First-principles data

an O vacancy near the interface of SiO2 with the polar basal-plane faces of 4H-SiC, model 3 (3.8 Å into a-SiO2 from interface 1 (a-SiO2 on Si-face (0001) 4H-SiC), 2 Si neighbors) was studied in hybrid DFT (HSE06) (remark: one site in one model; a metastable level; includes a wider rearrangement of the stack; the carrier is trapped on other atoms nearby; its rebonding leaves an atom further out short of a bond; not converged with the cell's size; this method missed its lab check), where its +2/+1 trap level above the valence band edge of 4H-SiC equals 1.71 eV, its (+2/+1) level below EC of 4H-SiC equals 1.42 eV, its thermodynamic transition level ε(+2/+1) relative to the valence band maximum of amorphous SiO2 equals 4.34 eV and its EC − Et (+2/+1, a-SiO2) equals 3.13 eV.